Calculated properties

WC run on NiSi (Pmmn), Al substituting for Ni, 1 in 16 finished: density of states within about 0.4 eV of the Fermi level = 0.350 states/eV per atom
HSE06 run on Ca2MgCu3Sn4 (C222), Li substituting for Ca, 1 in 6 (remark: doubtful: this method may have relaxed the cell to another structure than the given one) finished: density of states within about 0.4 eV of the Fermi level = 0.289 states/eV per atom
GGA-PBEsol run on NbMoHf2O8 (C222) finished: density of states within about 0.4 eV of the Fermi level = 0.263 states/eV per atom, spin polarisation near the Fermi level = 68.81 %, largest spin moment on one atom = 2.090 μB
GGA-PBEsol run on AgSn2TeSe3 (R-3m), neutral Se-on-Ag antisite defect (Se(Ag)), 28 atoms/cell finished: density of states within about 0.4 eV of the Fermi level = 0.347 states/eV per atom
r²SCAN run on CoAgCu6 intermetallic (P4/mmm) finished: density of states within about 0.4 eV of the Fermi level = 0.355 states/eV per atom, spin polarisation near the Fermi level = -20.38 %, largest spin moment on one atom = 1.829 μB
AM05 run on AlB2-type MoB2, substitutional Pd on the Mo site (Pd(Mo)), with 12.5% palladium finished: density of states within about 0.4 eV of the Fermi level = 0.420 states/eV per atom
r²SCAN run on Au3CuIn2 intermetallic (P4mm) finished: density of states within about 0.4 eV of the Fermi level = 0.315 states/eV per atom
rev-vdW-DF2 run on Hf5Ge3 (hafnium germanide) (P6_3/mcm) finished: density of states within about 0.4 eV of the Fermi level = 0.490 states/eV per atom
GGA-PBEsol run on La4InGa2 intermetallic (R-3m), substitutional Mg on the In site (Mg(In)), 1 out of 4 finished: density of states within about 0.4 eV of the Fermi level = 0.927 states/eV per atom
HSE06 run on Ba2PtZn3Ga4 intermetallic (P-4m2), neutral Ba self-interstitial (Ba(i)), 30 atoms/cell finished: density of states within about 0.4 eV of the Fermi level = 0.416 states/eV per atom
optB88-vdW run on ScRhGaAl4 intermetallic (P4/mmm), substitutional In on the Al site (In(Al)), 1 out of 16 finished: density of states within about 0.4 eV of the Fermi level = 0.298 states/eV per atom
BEEF-vdW run on Al4NAs3 (C2) finished: density of states within about 0.4 eV of the Fermi level = 0.139 states/eV per atom
HSE06 run on Ca2LaCu (P4mm), neutral Cu-on-La antisite, 32-atom cell finished: density of states within about 0.4 eV of the Fermi level = 0.807 states/eV per atom
HSE06 run on SrRu2GeP (I4mm), Fe substituting for Ru, 1 in 10 finished: density of states within about 0.4 eV of the Fermi level = 0.330 states/eV per atom
HSE06+D3(BJ) run on ordered SnS1.5Te0.5 (P1), neutral missing S atom (v(S)) (site 2 of 6), 24 atoms/cell finished: density of states within about 0.4 eV of the Fermi level = 0.094 states/eV per atom
GGA-PBEsol run on Ga2Al6N7P (P3m1) finished: density of states within about 0.4 eV of the Fermi level = 0.080 states/eV per atom, shear modulus (Hill average) = 85.81 GPa, Young's modulus (Hill average) = 220.5 GPa, elastic constant C11 = 296.7 GPa, elastic constant C12 = 99.06 GPa, elastic constant C13 = 110.0 GPa
r2SCAN+SOC run on cubic perovskite BaMoO3 (Pm-3m), Sc substituting for Ba, 25% Sc (remark: doubtful: the cell's symmetry or starting geometry may have kept it from a lower structure) finished: density of states within about 0.4 eV of the Fermi level = 0.588 states/eV per atom
SOGGA11 run on Nb5Cu4Si4 (niobium copper silicide) (I4/m), substitutional Ag on the Cu site (Ag(Cu)), 1 out of 12 finished: density of states within about 0.4 eV of the Fermi level = 0.355 states/eV per atom
r2SCAN+D3(BJ) run on MgY2N (magnesium yttrium nitride) (P6_3/mmc), neutral missing Mg atom (v(Mg)), 32 atoms/cell finished: density of states within about 0.4 eV of the Fermi level = 0.811 states/eV per atom
HSE06 run on MgLa2Zn4Si3 (magnesium lanthanum zinc silicide) (P-4m2), substitutional Ni on the Zn site (Ni(Zn)) (site 3 of 3), with 25% nickel finished: density of states within about 0.4 eV of the Fermi level = 0.281 states/eV per atom
GGA-PBEsol run on VNbO4 (Pmma) finished: density of states within about 0.4 eV of the Fermi level = 0.458 states/eV per atom, spin polarisation near the Fermi level = 40.36 %, largest spin moment on one atom = 1.122 μB
optPBE-vdW run on Zr10IrSb5 (C2), neutral Sb vacancy (next to 2 Ir and 8 Zr), 32-atom cell finished: density of states within about 0.4 eV of the Fermi level = 0.916 states/eV per atom
GGA-PBEsol run on FeVO4 (Pnc2), Pb substituting for Fe, 1 in 4 (remark: not the ground state) finished: density of states within about 0.4 eV of the Fermi level = 0.364 states/eV per atom, spin polarisation near the Fermi level = -73.83 %, net spin moment of the cell = 14.02 μB, largest spin moment on one atom = 3.701 μB
HSE06 run on Li3BaNb4O12 (lithium barium niobium oxide) (Im-3), neutral missing O atom (v(O)), 40 atoms/cell finished: density of states within about 0.4 eV of the Fermi level = 0.148 states/eV per atom